Calculated properties

With r²SCAN+D3(BJ)-ATM, we obtain for a 2D form of ZrS2 (R-3m) (3 layers) a computed smallest valence-to-conduction band gap at the same k-point of 1.992 eV. With HSE06, we obtain for the Mg3PtAl3Ge2(10-10) surface (P-62m) (5.8 Å film) a density of states within about 0.2 eV of the Fermi energy of 0.204 states/eV per atom. Calculations on a Li_i (q = 0) center in RbLi2YCl6 (R-3) (40-atom cell) with r²SCAN+D3(BJ)-ATM yield a computed largest eigenvalue gap in the neighborhood of the Fermi level of 5.702 eV and a computed ε(lowest unoccupied) − ε(highest occupied) of 0.000 eV. Calculations on a Cl_S center (site 2 of 3) in Mo3VS6Se2 (P-6m2) (1 in 18) with rVV10 yield a density of states within about 0.4 eV of the Fermi energy of 0.342 states/eV per atom and a maximum local spin moment of 0.835 μ_B. Calculations on In4GaAs5 (R3m) with PBEsol yield a Hill-averaged shear modulus G_H of 27.89 GPa, a Hill Young's modulus E_H of 72.01 GPa, an elastic stiffness constant C11 of 98.86 GPa, an elastic stiffness constant C12 of 38.77 GPa, an elastic stiffness constant C13 of 32.94 GPa and an elastic stiffness constant C33 of 109.4 GPa. Calculations on MgRh4Se8 (F-43m) with OFR2 yield a density of states within about 0.4 eV of the Fermi energy of 0.666 states/eV per atom. Calculations on Hg substituting for Al in Ga2AlAsSe3 (Cm) (1 in 6) with r²SCAN+D3(BJ)-ATM yield a substitution energy of 2.1 eV. Calculations on a Pb_In center in In2HfSiO7 (Cm) (1 in 6) with r²SCAN+rVV10 yield a substitution energy of 2.4 eV.